Simulation summary

Compound  Symmetry  Functional  net magnetic moment μ [Bohr magnetons per atom]
C16H6Cu2N16  P21/c, #14  r²SCAN+rVV10  0.0